We ran OFR2 on a neutral Ti-on-W antisite in Ti2W (P-3m1) (27-atom cell, Ti-rich) (remark: doubtful: it includes the strain energy of another functional's geometry) and found that its formation energy is 0.3 eV.
When a neutral N interstitial in V2Pd (Fd-3m) (24-atom cell, Pd-rich) is calculated with DFT (PBEsol), the formation energy is 0.2 eV.